DFT results

| crystal | space group | case | theory | transverse acoustic velocity v_T in polycrystalline form [km/s] | Θ_D (elastic) [K] |
|---|---|---|---|---|---|
| CrFe5In2 intermetallic | I4/mmm | - | DFT-PBEsol | 2.555 | 360.2 |
| TaPt6Pb | Cmmm | Cmmm order | PET-OMat-S (machine-learned potential) | 1.698 | 222.5 |
| ZnPo | Fm-3m | - | DFT (LDA) | 1.549 | 178.4 |
| CuGaSiSe4 | Ama2 | - | PET-OMat-S (machine-learned potential) | 2.091 | 239.3 |